DFT results

1. indium aluminum selenide (InAlSe₂) (I4/mcm, #140): HSE calculated E_gap 0.2 eV
2. magnesium cadmium telluride (Mg₂CdTe₃) (Cc, #9): a model fitted to full electron-phonon transport (PBEsol, on bands fitted to HSE06's, with spin-orbit coupling) peak directionally averaged thermoelectric power factor for holes, predicted by a model fit to full matrix elements 8.3 μW/(cm K²)
3. barium calcium germanide (BaCaGe) (Pnma, #62): r²SCAN B_0 32 GPa
4. HgZnTe2 (I-42d): HSE calculated minimum direct band gap 1.05 eV